DFT results

crystal; symmetry; case; functional; remark; result
B4C; Cm; interstitial Na, with the pure elements as reservoirs; hybrid DFT (HSE06); "a lower state may be missing; not checked against measurements"; "formation energy with Fermi level in mid gap 4.81 eV; most stable charge with Fermi level in mid gap 1 e; formation energy with Fermi level at valence band top (charge +1) 2.91 eV"
short-circuited RuO2(100)/Hf0.5Zr0.5O2(001)/RuO2(100) capacitor with a polar Pca2_1 film and O-terminated electrodes; -; 8 cation planes thick, ordered alloy, rutile RuO2 strained to fit the film, abrupt single-domain model, polarization counted from cubic fluorite, at the interface that the polarization points away from; r2SCAN+rVV10; "not checked against measurements; the film became distorted at an interface; the film reconstructed here"; "areal density of contacts from the film's Hf to the electrode's Ru 6.3 per nm²; shortest length of contacts from the film's Hf to the electrode's Ru 3.05 Å; mean length of contacts from the film's Hf to the electrode's Ru 3.20 Å"